Within r²SCAN, Ta3C2 (Cmcm) is found to have a theoretical VBM–CBM gap of 0.00 eV. Within r2SCAN+U, RbCuMnF6 (C2/m) is found to have a theoretical VBM–CBM gap of 0.88 eV.